Simulation summary

MnRhSbO6 [C2/c] by DFT-HSE06 -> calculated VBM–CBM gap 0.6 eV
Sr12Al14O33 [I-4] by DFT-r2SCAN (remark: signs depend on the cell's orientation) -> nonlinear optical coefficient d14 0.10 pm/V
Mg2NiIrGe2 [Ibam], 193Ir Mössbauer spectrum by DFT-r2SCAN -> quadrupole splitting (QS) at the Ir site -0.90 mm/s, iridium electric field gradient (V_zz) -5.37 ×10²¹ V/m², asymmetry parameter η of the Ir EFG tensor 0.73
CaYCuS3 [Cmcm] by DFT-r2SCAN -> polaron mass for holes 1.9 m_0